First-principles data

LDA gives CdZnTeSe [R3m] (remark: doubtful: the cell and its end members may not have kept one structure) an energy of mixing from CdZnSe2 and CdZnTe2 in the R3m structure of -6.332 meV/atom.